According to r2SCAN meta-GGA, Mg4AuGe [P4/mmm] has an Au-site Vzz of -7.15 ×10²¹ V/m² and an Au quadrupolar asymmetry parameter ηQ of 0.00.
At the r2SCAN meta-GGA level, V5Mo4Au [P4/mmm] shows an Au-site Vzz of -17.6 ×10²¹ V/m², an Au quadrupolar asymmetry parameter ηQ of 0.00, an absolute value of the nuclear quadrupole coupling constant of gold of 233 MHz and a highest nuclear quadrupole resonance frequency of gold of 117 MHz.
At the r2SCAN meta-GGA level, BaCaAuSi3 [Fmmm] shows an Au-site Vzz of 40.9 ×10²¹ V/m², an Au quadrupolar asymmetry parameter ηQ of 0.08, an absolute value of the nuclear quadrupole coupling constant of gold of 540 MHz and a highest nuclear quadrupole resonance frequency of gold of 270 MHz.
At the r2SCAN+rVV10 level, Ba6IrP2Br3 [C2/m] shows an Ir-site Vzz of 0.142 ×10²¹ V/m², an Ir quadrupolar asymmetry parameter ηQ of 0.78, an absolute value of the nuclear quadrupole coupling constant of iridium of 2.80 MHz and a highest nuclear quadrupole resonance frequency of iridium of 1.54 MHz.
At the r2SCAN meta-GGA level, LaMg9Pt2 [I41/amd] shows a Pt-site Vzz of 4.42 ×10²¹ V/m² and a Pt quadrupolar asymmetry parameter ηQ of 0.95.
At the r2SCAN meta-GGA level, Ag7AuF12 [Immm] shows an Au-site Vzz of -14.1 ×10²¹ V/m², an Au quadrupolar asymmetry parameter ηQ of 0.26, an absolute value of the nuclear quadrupole coupling constant of gold of 187 MHz and a highest nuclear quadrupole resonance frequency of gold of 94.4 MHz.
At the r2SCAN meta-GGA level, Ni3PdPt [C2/m] shows a Pt-site Vzz of -2.72 ×10²¹ V/m² and a Pt quadrupolar asymmetry parameter ηQ of 0.68.
According to r2SCAN meta-GGA, IrCu8 [I4/mmm] has an Ir-site Vzz of 3.65 ×10²¹ V/m², an Ir quadrupolar asymmetry parameter ηQ of 0.00, an absolute value of the nuclear quadrupole coupling constant of iridium of 72.1 MHz and a highest nuclear quadrupole resonance frequency of iridium of 36.0 MHz.
At the r2SCAN meta-GGA level, CaPtAu3 [Cmcm] shows a Pt-site Vzz of -20.7 ×10²¹ V/m² and a Pt quadrupolar asymmetry parameter ηQ of 0.83.
At the r2SCAN+rVV10 level, RaHgBr4 [I41/amd] shows a Hg-site Vzz of -10.7 ×10²¹ V/m², a Hg quadrupolar asymmetry parameter ηQ of 0.00, an absolute value of the nuclear quadrupole coupling constant of mercury of 101 MHz and a highest nuclear quadrupole resonance frequency of mercury of 50.3 MHz.
According to r2SCAN meta-GGA, BaAgAu2 [R-3m] has an Au-site Vzz of 21.0 ×10²¹ V/m², an Au quadrupolar asymmetry parameter ηQ of 0.00, an absolute value of the nuclear quadrupole coupling constant of gold of 278 MHz and a highest nuclear quadrupole resonance frequency of gold of 139 MHz.
At the r2SCAN meta-GGA level, SrIr3Si2 [P6/mmm] shows an Ir-site Vzz of 11.6 ×10²¹ V/m² and an Ir quadrupolar asymmetry parameter ηQ of 0.15.
According to r2SCAN meta-GGA, CsK2OsO4 [I-4m2] has an Os-site Vzz of 64.7 ×10²¹ V/m² and an Os quadrupolar asymmetry parameter ηQ of 0.39.
According to r2SCAN meta-GGA, BaMgPtAl [R3m] has a Pt-site Vzz of 15.6 ×10²¹ V/m² and a Pt quadrupolar asymmetry parameter ηQ of 0.00.
At the r2SCAN meta-GGA level, Y2Ir2Al [Immm] shows an Ir-site Vzz of -39.0 ×10²¹ V/m², an Ir quadrupolar asymmetry parameter ηQ of 0.65, an absolute value of the nuclear quadrupole coupling constant of iridium of 770 MHz and a highest nuclear quadrupole resonance frequency of iridium of 412 MHz.
According to r2SCAN meta-GGA, Ba2MgIr2Ga [Ibam] has an Ir-site Vzz of -6.29 ×10²¹ V/m², an Ir quadrupolar asymmetry parameter ηQ of 0.87, an absolute value of the nuclear quadrupole coupling constant of iridium of 124 MHz and a highest nuclear quadrupole resonance frequency of iridium of 69.5 MHz.
At the r2SCAN meta-GGA level, RhIrPt2 [P4mm] shows an Ir-site Vzz of -0.97 ×10²¹ V/m², an Ir quadrupolar asymmetry parameter ηQ of 0.00, an absolute value of the nuclear quadrupole coupling constant of iridium of 19.1 MHz and a highest nuclear quadrupole resonance frequency of iridium of 9.54 MHz.
At the r2SCAN meta-GGA level, Zr11Ir4Zn9 [Cmmm] shows an Ir-site Vzz of 34.1 ×10²¹ V/m², an Ir quadrupolar asymmetry parameter ηQ of 0.61, an absolute value of the nuclear quadrupole coupling constant of iridium of 673 MHz and a highest nuclear quadrupole resonance frequency of iridium of 357 MHz.
According to r2SCAN meta-GGA, CaLa6Mg [C2/m] has a Ca-site Vzz of 0.41 ×10²¹ V/m², a Ca quadrupolar asymmetry parameter ηQ of 0.44, an absolute value of the nuclear quadrupole coupling constant of calcium of 0.401 MHz, a highest nuclear quadrupole resonance frequency of calcium of 0.084 MHz, a Mg-site Vzz of -0.15 ×10²¹ V/m² and a Mg quadrupolar asymmetry parameter ηQ of 0.77.
According to r2SCAN meta-GGA, CaIrGaSn [Cmc21] has an Ir-site Vzz of -8.50 ×10²¹ V/m² and an Ir quadrupolar asymmetry parameter ηQ of 0.70.
At the r2SCAN meta-GGA level, Fe4AuAl5 [P4/mmm] shows an Au-site Vzz of -8.80 ×10²¹ V/m², an Au quadrupolar asymmetry parameter ηQ of 0.00, an absolute value of the nuclear quadrupole coupling constant of gold of 116 MHz and a highest nuclear quadrupole resonance frequency of gold of 58.2 MHz.
At the r2SCAN meta-GGA level, Y3Au4Ge2Si2 [Immm] shows an Au-site Vzz of -9.74 ×10²¹ V/m², an Au quadrupolar asymmetry parameter ηQ of 0.48, an absolute value of the nuclear quadrupole coupling constant of gold of 129 MHz and a highest nuclear quadrupole resonance frequency of gold of 66.9 MHz.
According to r2SCAN meta-GGA, YIrCuSi2 [I-4m2] has an Ir-site Vzz of -14.3 ×10²¹ V/m², an Ir quadrupolar asymmetry parameter ηQ of 0.00, an absolute value of the nuclear quadrupole coupling constant of iridium of 282 MHz and a highest nuclear quadrupole resonance frequency of iridium of 141 MHz.
According to r2SCAN+U, Mg6CrVO8 [P4/mmm] has a V-site Vzz of -0.15 ×10²¹ V/m², an absolute value of the nuclear quadrupole coupling constant of vanadium of 0.186 MHz and a highest nuclear quadrupole resonance frequency of vanadium of 0.040 MHz.
At the r2SCAN meta-GGA level, Y2IrGa2 [C2/m] shows an Ir-site Vzz of -20.7 ×10²¹ V/m², an Ir quadrupolar asymmetry parameter ηQ of 0.38, an absolute value of the nuclear quadrupole coupling constant of iridium of 408 MHz and a highest nuclear quadrupole resonance frequency of iridium of 209 MHz.
According to r2SCAN meta-GGA, ZrAu [P4/nmm] has an Au-site Vzz of -17.3 ×10²¹ V/m² and an Au quadrupolar asymmetry parameter ηQ of 0.00.
According to r2SCAN meta-GGA, Hf3CuAu2Zn3 [P-62m] has an Au-site Vzz of 24.8 ×10²¹ V/m², an Au quadrupolar asymmetry parameter ηQ of 0.00, an absolute value of the nuclear quadrupole coupling constant of gold of 328 MHz and a highest nuclear quadrupole resonance frequency of gold of 164 MHz.
According to r2SCAN meta-GGA, La8RuRhIr2 [P2/m] has an Ir-site Vzz of 12.2 ×10²¹ V/m², an Ir quadrupolar asymmetry parameter ηQ of 0.72, an absolute value of the nuclear quadrupole coupling constant of iridium of 241 MHz and a highest nuclear quadrupole resonance frequency of iridium of 131 MHz.
At the r2SCAN meta-GGA level, CaPt2In7 [I4/mmm] shows a Pt-site Vzz of 1.95 ×10²¹ V/m² and a Pt quadrupolar asymmetry parameter ηQ of 0.00.
According to r2SCAN meta-GGA, La2Rh3AuGa4 [P-4m2] has an Au-site Vzz of 12.5 ×10²¹ V/m² and an Au quadrupolar asymmetry parameter ηQ of 0.00.
According to r2SCAN meta-GGA, La2Ir2Ga [Immm] has an Ir-site Vzz of 36.3 ×10²¹ V/m² and an Ir quadrupolar asymmetry parameter ηQ of 0.70.
According to r2SCAN+rVV10, RbAgHgBr5 [C2/c] has an Ag-site Vzz of -5.58 ×10²¹ V/m² and an Ag quadrupolar asymmetry parameter ηQ of 0.82.